Ta diffusion along the [1-100] symmetric tilt boundary with a (11-22) boundary plane in hcp Ru by RPBE (remark: the same calculation in r2SCAN missed its lab check) -> substitutional Ta energy relative to the most stable Ta site there 0.00 eV, energy of the Ta_Ru–V_Ru pair relative to the most stable Ta state there 2.01 eV